Computed values

Crystal & Space group & System & Method & Remark & Result \\
\hline
monoclinic hafnium oxide & P2$_1$/c & $\mathrm{F_{i}}$–$\mathrm{H_{i}}$ center, net magnetization 1 μB (q = -1), 0 μB (q = -2), metastable geometry for q = -1 & hybrid DFT (HSE06) & one charge is never the lowest (negative U); the pair isn't bound at some charges; the host also self-traps holes; such values missed their lab check & free-to-bound emission linewidth at 0 K (hole capture in charge state -2) 0.55 eV \\
diamond cubic silicon & Fd$\bar{3}$m & $\mathrm{Ag_{Si}}$–$\mathrm{H_{i}}$ center, N↑ − N↓ equivalent to 2 μB at q = 0 and 1 μB at q = -1 & hybrid DFT (HSE06) & the spin is unsure; such values missed their lab check & PL band width W(0 K) for electron capture by the 0 state 0.08 eV; free-to-bound emission linewidth at 0 K (hole capture in charge state -1) 0.10 eV \\
β-silicon nitride & P6$_3$/m & $\mathrm{Si_{N}}$–$\mathrm{V_{N}}$ center, on N bonded to 3 Si at 1.74 Å on average and N bonded to 3 Si at 1.74 Å on average, magnetization 1 μB per cell at charge -1 and 0 μB per cell at charge -2 & DFT (r2SCAN) & one charge is never the lowest (negative U); such values missed their lab check & PL band width W(0 K) for electron capture by the -1 state 0.49 eV; free-to-bound emission linewidth at 0 K (hole capture in charge state -2) 0.52 eV \\
4H-silicon carbide & P6$_3$mc & point defect $\mathrm{Cu_{Si}}$, at a hexagonal (h) Si lattice site, total spin moment 3 μB in the 0 charge state and 2 μB in the -1 charge state & HISS & such values missed their lab check & PL band width W(0 K) for electron capture by the 0 state 0.35 eV; free-to-bound emission linewidth at 0 K (hole capture in charge state -1) 0.34 eV \\